DFT results

compound; space group; case; method; remark; result
initially bare Si(100), with buckled dimers (p(2×2)), after adsorbing 3.4 HF per nm²; -; removal of one surface atom as SiF4(g), 1.18 nm² cell; RPBE//r²SCAN+rVV10; "not checked against measurements; an upper bound"; removal energy at the easiest site found, with any ligands taken from the surface 4.36 eV
InGaZnO4 in the amorphous phase; -; "O atom (neighbours Ga at 1.89 Å (which has 4 O), Zn at 1.98 Å (4 O), Zn at 2.07 Å (4 O), In at 2.24 Å (5 O); 3.23 Å from the defect) at an O vacancy (charge +2; the missing O was bonded to 1 In, 1 Ga and 1 Zn; nearest metals Zn at 2.0 Å, Ga at 2.3 Å, In at 2.5 Å, Ga at 3.1 Å and Ga at 3.3 Å)"; LAK on r²SCAN geometries; "such values missed their lab check; a learned potential made the glass"; "NQCC C_Q for ¹⁷O -1.79 MHz; asymmetry parameter η of the electric field gradient tensor 0.46"
α-cristobalite SiO2(101) with 4.9 F per nm²; -; ligand transfer F* + BBr3 → Br* + BFBr2, which hands Br to a top Si atom (originally bonded to 3 O and 1 F), 1.63 nm² cell; ωB97M-V//r²SCAN+rVV10; r2SCAN+rVV10 missed its lab check on barriers; "barrier height measured from the adsorbed state 1.42 eV; transition-state energy relative to the separated reactants 1.02 eV; backward barrier from the adsorbed product state 1.53 eV; Ea,overall (largest rise from any state to a later one, incl. desorption) 1.42 eV"
Ni(CH3N(CH2)CH2CH(CH3)O) adsorbed on Ni-terminated δ-Ni2Si(100) (axes b < a < c); -; -; rev-vdW-DF2; -; "r_max(C–N), adsorbate-internal bonds 1.48 Å; longest C–C bond in the adsorbed species 1.53 Å; carbon–oxygen bond length in the adsorbate 1.43 Å"
the gas-phase dissociative ionization e⁻ + ReO3 → ReO2 + O⁺ + 2 e⁻; -; -; r²SCAN-D4//ωB97X-D3(BJ); not checked against measurements; thermochemical threshold at 0 K 20.50 eV
(0001) face of ruthenium with 25% of its hcp hollows filled by oxygen in a 2×2 superstructure; -; "surface Ru atom (bonded to 9 Ru, and to Br of the adsorbate; 1.2 Å below the adsorbate-free surface's top heavy atom) beside reacted Br2 (split into 2 × Br (on Ru)), coverage 0.99 × 10¹⁴ cm⁻²"; PBEsol ΔSCF on r²SCAN+rVV10 geometries; other products may be lower; "binding energy Eb of the ruthenium 3d5/2 level with respect to the Fermi energy after calibration to one experimental line 279.60 eV; binding energy offset of the ruthenium 3d5/2 photoemission peak from the substrate's own peak -0.40 eV"
WC; P-6m2; free-standing 1.77 nm thick (10-10) film, 14 atomic layers, unlike faces with the top one C-terminated; PBEsol on rescaled r²SCAN geometries; functionals differ widely on its moments; largest local magnetic moment on any atom 0.00 μ_B
bare Mo(110) surface; -; "surface Mo atom (bonded to 10 Mo, and to 2 C of the adsorbate; level with the adsorbate-free surface's top heavy atom; one of 2 alike) beside intact adsorbed 3-hexyne, coverage 0.89 × 10¹⁴ cm⁻²"; RPBE ΔSCF on r²SCAN+rVV10 geometries; its lab check passed, but had no case like this; "binding energy Eb of the molybdenum 3d5/2 level with respect to the Fermi energy after calibration to one experimental line 227.83 eV; binding energy offset of the molybdenum 3d5/2 photoemission peak from the substrate's own peak -0.06 eV"
an O vacancy near the interface of amorphous HfO2 on amorphous In3GaZn2O8; -; 2.0 Å into the amorphous HfO2 from interface 1, at a site bonded to 2 Hf + 1 Zn; TASK; "one site in one model; shallow levels aren't counted; a lower structure may be missing"; stable charge state q for any EF in the a-In3GaZn2O8 gap 2 e
aqueous [Mg(H2O)6]²⁺; -; octahedral, singlet; ωB97M-V/SMD//B3LYP-D4 with no outer waters; -; "HOMO energy level (E_HOMO) -12.231 eV; LUMO level (possibly a diffuse orbital) 0.372 eV; implicit solvation energy -878.1 kJ mol⁻¹; dipole moment about the center of mass 0.16 D"
GeS2 glass; -; reaction Ge-S + HF → Ge-F + H-S of one molecule with one Ge-S bond, one bond chosen for product stability, 2.14 Å long, coordination 3 S at the attacked Ge and 2 Ge at the leaving S, angle at that S 100°; PBE0-D3(BJ) on r²SCAN+rVV10 geometries; a learned potential made the glass; calculated Eg(Γ) before the molecule arrives 2.79 eV
clean Si(001)-(2×1); -; "reaction PH3(g) → PH2* + H* (dissociative adsorption; PH2 goes to the Si atom and H to the Sn atom) at the two atoms of one dimer (bare Si and bare Sn), 2.36 nm² supercell"; r²SCAN+rVV10; -; "ΔZPE‡ (transition state minus adsorbed state) -0.12 eV; zero-point vibrational contribution to the energy of the activated complex, relative to the separated reactants -0.02 eV; zero-point energy correction to the adsorption energy before reaction 0.10 eV; zero-point correction to ΔE_rxn, from the separated reactants to the product 0.02 eV"
substrate-free Hf0.5Zr0.5O2 film with a thickness of 2 cation layers, cut parallel to the (111) plane of the polar Pca21 crystal; -; [001] polar axis, Hf and Zr on alternating atomic planes, coverage per 45 Å² of 1 OH⁻ (positive face) and 1 H⁺ (negative face); r²SCAN on r²SCAN+rVV10 geometries; not checked against measurements; "specific surface energy (mean of both faces, relative to the crystal and free H2O at 0 K) 1.01 J/m2; energy measured from the monoclinic (P21/c) bulk and a reservoir of free H2O at 0 K 767.6 meV per cation; E(parent bulk) − E(monoclinic P21/c bulk) 54.6 meV per cation; H2O adsorption energy per pair of charges placed on the faces, relative to the clean slab (negative if exothermic) -1.661 eV"
clean (110)-oriented RuAl surface; -; "surface Al atom (bonded to 6 Ru and 3 Al, and to F of the adsorbate; level with the adsorbate-free surface's top heavy atom; one of 3 alike) beside reacted SF4 (split into FS (on Ru), F (on Al) and 2 × F (on Al and Ru)), coverage 1.00 × 10¹⁴ cm⁻²"; r²SCAN+rVV10; other products may be lower; "shortest Al–Ru bond length 2.47 Å; longest Al–Ru bond length 2.70 Å; smallest bonded Al–Al distance 2.90 Å; upper end of the Al–Al bond-length range 2.99 Å; aluminum–fluorine bond distance to the adsorbate 1.77 Å"
the gas-phase reaction AlCl2(NHtBu) → AlCl2 + NHtBu; -; -; a collision-limit estimate on CCSD(T)//PBE0-D3(BJ); not checked against measurements; "maximum possible log10 k∞ at 200 °C, k∞ in s⁻¹ -26.6; maximum possible log10 k∞ at 300 °C, k∞ in s⁻¹ -18.4; maximum possible log10 k∞ at 400 °C, k∞ in s⁻¹ -12.7"
GaN (gallium nitride); -; B_Ga-F_i, charge -1, atom: F with 1 B at 1.37 Å, part of the defect; HSE06 ΔSCF on r²SCAN geometries; such values missed their lab check, which had only other elements; F 1s BE shift referenced to the fluorine-on-nitrogen defect with charge +2 -2.40 eV